DFT results

- hexagonal WS2 (space group P6_3/mmc), H interstitial migration, bulk 2H, charge state -1: r2SCAN meta-GGA (remark: r2SCAN's barrier changed by -0.10 eV from the smaller supercell to the larger, so it may not be converged in the cell's size) migration energy for two-dimensional diffusion in the (0 0 1) plane 0.36 eV, upper bound to the energy barrier for migration in three dimensions 1.20 eV
- BeO, Vac_O migration, wurtzite, charge state +2: RPA+ on r2SCAN's orbitals (remark: not checked against measurements) energy barrier of the shortest elementary jump (2.68 Å) 2.29 eV
- La2O3, Zn interstitial migration, hexagonal, charge state 0: RPA+ on HSE06's orbitals (remark: this method missed its lab check) barrier height for (0 0 1) in-plane migration 0.99 eV
- Y2O3, vacancy-mediated Mg diffusion on the Y sublattice, bixbyite, charge state -4: RPA+ on HSE06's orbitals (remark: The guest and the vacancy have formal charges of one sign, so they may repel, and be kept together only by the definition; this method missed its lab check) 3D migration barrier 2.42 eV
- chalcopyrite CuGaSe2 (space group I-42d), Vac_Cu migration, ion charge: 1, path: the easiest: r2SCAN on a learned potential's paths migration energy ΔEm 0.99 eV
- GeO2 (space group P3121), W migration by the interstitial mechanism, α-quartz, charge +2: r2SCAN meta-GGA (remark: r2SCAN's barrier changed by +0.51 eV from the smaller supercell to the larger, so it may not be converged in the cell's size; In r2SCAN a form with the displaced host atom further from the guest, or the host further rearranged, lies up to 0.1 eV below the lowest compact form) migration barrier along [0 0 1] 1.77 eV, upper bound to the energy barrier for migration in three dimensions 2.35 eV
- rhombohedral Al2O3 (space group R-3c), Mg interstitial migration, corundum, charge state +2: r2SCAN meta-GGA 3D migration barrier 2.67 eV
- tetragonal ZnCN2 (space group I-42d), Vac_Zn migration, ion charge: 2, path: the easiest: r2SCAN on a learned potential's paths migration energy ΔEm 0.66 eV